DFT results

When a sheet of trigonal Ge2S5Sc2 in P-3m1 (1-layer slab) is calculated with AM05, the electron affinity is 4.97 eV.
When the (11-20) surface of L11 PtAg in R-3m (6.9 Å film) is calculated with DFT (PBE) (remark: doubtful: it includes the strain energy of another functional's geometry), the surface energy is 1.62 J/m2.
We ran DFT (PBEsol) on a neutral Ta-on-Mo antisite in TaMoN2 in P-3m1 (36-atom cell) and found that its density of states within about 0.4 eV of the Fermi level is 0.358 states/eV per atom.
When orthorhombic ordered In0.5Ga0.5N in Pmn21 is calculated with CHGNet 0.3.0 (machine-learned potential), the volume is 13.7 Å³/atom.